crystal & case & functional & remark & core-level Co 2p3/2 binding energy (from the Fermi level, calibrated to one measured line) [eV] \\
\hline
bare Co(0001) & surface Co atom (bonded to 9 Co, and to N and 3 Si of the adsorbate; level with the adsorbate-free surface's top heavy atom) beside reacted trisilylamine (split into H8NSi3 (on Co) and H (on Co)), coverage 1.19 per nm² & r2SCAN ΔSCF on r2SCAN+rVV10 geometries & its lab check passed, but had no case like this; its calibration, in a metal, may not carry over; other products may be lower; about the mean of a spin-split line & 778.48 \\
CoSi$_2$(111) (bare, Si-Co-Si termination) & surface Co atom (bonded to 7 Si, and to Hf of the adsorbate; 0.6 Å below the adsorbate-free surface's top heavy atom; one of 3 alike) beside intact adsorbed Hf(NEtMe)4, surface coverage 0.91 nm⁻² & r2SCAN ΔSCF on r2SCAN+rVV10 geometries & its lab check passed, but had no case like this; its calibration, in a metal, may not carry over & 778.37 \\